Simulation summary

CaTbInBr6 (calcium terbium indium bromide) [P-31c, #163] by r2SCAN+rVV10 -> VB1–VB2 splitting 0.42 eV
intermetallic Tb2Ni2Sn [Immm, #71] by r²SCAN -> Re εr at 633 nm wavelength -1.5, Im(ε) at 633 nm 20
ordered Hf0.5Zr0.5S2 [C2/m, #12] by r2SCAN+rVV10 -> cohesive energy Ec including the spin-orbit interaction 5.86 eV/atom
HfPdAs (hafnium palladium arsenide) [I4/mmm, #139] by r²SCAN -> Hf 5d PDOS per atom integrated over occupied states 3.1, barycentre of the filled part of the Hf 5d band referenced to the Fermi energy -3.24 eV, Pd 4d PDOS per atom integrated over occupied states 9.2, barycentre of the filled part of the Pd 4d band referenced to the Fermi energy -3.51 eV, As 4s PDOS per atom integrated over occupied states 1.5, barycentre of the filled part of the As 4s band referenced to the Fermi energy -12.54 eV
intermetallic Sr2PtZn2 [C2/m, #12] by r²SCAN -> plasma energy 3.25 eV, √⟨v_F²⟩ 4.27 ×10⁵ m/s, ρλ 22.0 ×10⁻¹⁶ Ω m², smallest principal plasma frequency 2.76 eV, plasma frequency along the direction where it is highest 3.82 eV, ρ × λ (best axis) 16.6 ×10⁻¹⁶ Ω m²
Rb2MnI5 (rubidium manganese iodide) [I4mm, #107] by r2SCAN+U+rVV10 -> total magnetic moment per atom 0.5 μ_B/atom
Sc2CrAlC (scandium chromium aluminum carbide) [P4/mmm, #123] by r²SCAN -> unscreened Drude plasma energy 2.30 eV, smallest eigenvalue of the unscreened plasma frequency tensor 2.07 eV, energy of the lowest plasmon mode 14.50 eV, solar absorptance of an opaque sample 49 %, T_lum (film thickness 10 nm) 32 %, width of the energy range where the principal components of Re ε differ in sign 0.00 eV
Zr4RhCd [P4/mmm] by r²SCAN -> mean Bader basin volume V_Bader of Zr 19.1 Å^3, mean Bader basin volume V_Bader of Rh 23.5 Å^3, mean Bader basin volume V_Bader of Cd 25.7 Å^3
LaAsO4 [I41/a] by r²SCAN -> ΔHf -2.6 eV/atom; vs observed: LaAsO4 (P21/c): formation enthalpy -1556.9 kJ/mol (298 K)
(H3O)Al(H5O2)F5·2H2O [Pc, #7] by HSE06 -> calculated minimum direct energy gap 8.54 eV, calculated E_gap with SO coupling 8.48 eV
Sr3Mn2O6 [R-3c] by HSE06 -> calculated minimum direct energy gap 3.31 eV
HfLa2N2Te2 [I4/mmm, #139] by r²SCAN -> Hf–N nearest-neighbor distance 2.16 Å, La–N nearest-neighbor distance 2.76 Å, Hf–Te nearest-neighbor distance 3.00 Å
intermetallic Cr2Ni5Rh2 [C2/m, #12] by r²SCAN -> total magnetic moment per atom 0.0 μ_B/atom
intermetallic SrIn2Sn6 [Cmmm, #65] by r²SCAN -> 400–700 nm absorption cross section per volume of a sphere in water in the small-particle limit 8.6 μm²/μm³, 700–1350 nm absorption cross section per volume of a sphere in water in the small-particle limit 1.9 μm²/μm³
SnSbTe2 [P4/mmm, #123] by r2SCAN+rVV10 -> reflectance at a wavelength of 450 nm 75 %, reflectance at a wavelength of 550 nm 78 %, reflectance at a wavelength of 633 nm 79 %, reflectance at a wavelength of 650 nm 79 %
Cs2HAsO4·2H2O [P2_1/c, #14] by r²SCAN -> average Bader charge of Cs 0.91 e, average Bader charge of H 0.62 e, average Bader charge of As 2.78 e, average Bader charge of O -1.28 e
NbPd2Te3 (niobium palladium telluride) [P2_1/m, #11] by r2SCAN+rVV10 -> Nb-site Vzz 2.80 ×10²¹ V/m², quadrupole asymmetry parameter for niobium 0.98, magnitude of e²qQ/h at the Nb site 21.7 MHz, highest pure quadrupole resonance frequency of niobium 3.31 MHz
Na2TiWO6 (sodium titanium tungsten oxide) [P4mm, #99] by r²SCAN -> atomic volume 12 Å³/atom
intermetallic Y12Fe6Ga [Im-3, #204] by r²SCAN -> B0 54 GPa
Bi5CuS8 (bismuth copper sulfide) [C2, #5] by r2SCAN shifted to the HSE06 gap -> refractive index at 589 nm nearly normal to the ab plane 4.09, n(589 nm) at 7° from the a axis 4.43, index of refraction along b at a wavelength of 589 nm 4.74
Ac3VN5 [I4/mcm] by r²SCAN -> D(EF) with spin-orbit interaction 0.33 per eV per atom
Y10In3Te3 (yttrium indium telluride) [P-62m, #189] by r²SCAN -> Te 5s PDOS per atom integrated over occupied states 1.6, barycentre of the filled part of the Te 5s band referenced to the Fermi energy -12.70 eV, Te 5p PDOS per atom integrated over occupied states 4.3, barycentre of the filled part of the Te 5p band referenced to the Fermi energy -4.51 eV
CuPdO3 (copper palladium oxide) [P-1, #2] by r2SCAN shifted to the HSE06 gap -> n(0) 3.14, electronic contribution to the dielectric constant 9.85, real part of the complex refractive index at 589 nm 3.62, zero-frequency electronic birefringence Δn(0) 0.053, birefringence (λ = 589 nm) 0.061, direct-transition absorption onset at α = 1 × 10⁴ cm⁻¹ 2.50 eV
intermetallic RhIr3 [Pm-3m, #221] by r²SCAN -> average Bader charge of Rh 0.16 e, average Bader charge of Ir -0.05 e
ErK3Sb2O6 [P-3m1, #164] by r²SCAN -> me* (∥ ab) 0.68 m_0, effective electron mass in the c direction 1.0 m_0
C18H12CuIN6S2 [P-1, #2] by r2SCAN+rVV10 -> DOS effective mass md* of the conduction band 8.1 m_0, electron effective density of states (Nc) at room temperature 5.8e+20 cm^-3, energy offset of the second conduction band from the first 0.13 eV, valence band DOS mass 17 m_0, effective valence band density of states (300 K) 1.7e+21 cm^-3, VB1–VB2 splitting 0.04 eV
Gd2W2O7 [I41/a] by r2SCAN+U -> B0 199 GPa
intermetallic TbAl [Pbcm, #57] by r²SCAN -> B0 68 GPa
Ag2NbVS4 (silver niobium vanadium sulfide) [P-6m2, #187] by r²SCAN -> Ag-site Vzz -18.8 ×10²¹ V/m², quadrupole asymmetry parameter for silver 0.00, Nb-site Vzz -4.76 ×10²¹ V/m², quadrupole asymmetry parameter for niobium 0.09, magnitude of e²qQ/h at the Nb site 36.8 MHz, highest pure quadrupole resonance frequency of niobium 6.13 MHz
intermetallic CaLa3Ir8 [R3m, #160] by r²SCAN -> La 5d PDOS per atom integrated over occupied states 2.3, barycentre of the filled part of the La 5d band referenced to the Fermi energy -2.99 eV, La 4f PDOS per atom integrated over occupied states 0.3, barycentre of the filled part of the La 4f band referenced to the Fermi energy -1.91 eV, Ir 5d PDOS per atom integrated over occupied states 8.0, barycentre of the filled part of the Ir 5d band referenced to the Fermi energy -2.63 eV
intermetallic MgTaNi2 [P4/mmm, #123] by r²SCAN -> ε2 at 3 eV excluding the intraband (Drude) term 12, ε2 at 5 eV excluding the intraband (Drude) term 11
WCoYNaO6 [P2_1, #4] by r2SCAN+U -> largest spin magnetic moment in an atom-centered sphere 2.61 Bohr magnetons, energy difference E_non-AM − EAM between the most stable non-altermagnetic and altermagnetic orders -2.8 meV per magnetic atom